Computed values

Y3CrAl3Si2 [P-62m] by r²SCAN -> relative change in magnetic moment per unit volumetric strain, (dM/M)/(dV/V) 0.89, bulk modulus under hydrostatic loading 90.5 GPa
C23H22O5 [P1, #1] by r²SCAN+rVV10 shifted to the HSE06 gap -> refractive index in the long-wavelength limit 1.78, optical dielectric constant 3.18, optical constant n at 589 nm 1.85, Δn(λ → ∞) 0.381, birefringence (λ = 589 nm) 0.457, Abbe number Vd 14
SnCo3B [Pm-3m, #221] by r²SCAN -> modulus of elasticity in shear 96.7 GPa, modulus of elasticity 248 GPa, Poisson's ratio 0.28, density ρ 8.87 g/cc, bulk modulus under hydrostatic loading 188 GPa, universal elastic anisotropy (AU) 0.60
C6H8Li2O4 [P-1, #2] by r²SCAN+rVV10 -> E_form -0.80 eV atom⁻¹
Ta2CrF12 [P-1, #2] by r²SCAN+U+rVV10 -> in-plane electron mass 26 m0, density-of-states mass of conduction electrons 12 m0, effective conduction band density of states (300 K) 1e+21 cm^-3, energy separation to the next conduction band of the same spin 0.15 eV, exchange splitting between the conduction band minima of the two spin channels 0.20 eV, DOS effective mass m*_DOS (holes) 18 m0
Co12Mn5Y2 [R-3m, #166] by r²SCAN -> magnetisation μ0M 1.64 T, spin polarization at the Fermi level -31 %
NiAg2K3Cl8 [P-3m1, #164] by r²SCAN+U+rVV10 -> E_form -1.29 eV atom⁻¹
Ra2PoF2 [I4/mmm, #139] by r²SCAN+SOC -> bandgap (r2SCAN, SOC included) 1.74 eV